Calculated properties

With DFT-r2SCAN, we obtain for B-Ta2O5 [C2/c] (-1.5% uniaxial strain along [100]) a mean electron mass of 1.61 m_e.

Calculations on C$_6$H$_9$N$_3$S$_2$ [P2$_1$] (biaxially strained by -3% in the (001) plane) with OFR2 (remark: doubtful) yield a hole mass (harmonic mean over directions) of 4.265 m_e.